DFT results

[PET-OMAD-S (machine-learned potential)] orthorhombic Ti₄AgAl₃ (space group Pmmm): lowest optical phonon frequency at Γ (imaginary shown as negative) = 109.0 1/cm
[r2SCAN] monoclinic SrLaO₄ (space group Cm), (100)-plane biaxial strain: +2.25%, cell clamped out of plane: lowest optical phonon frequency at Γ (imaginary shown as negative) = 97.90 1/cm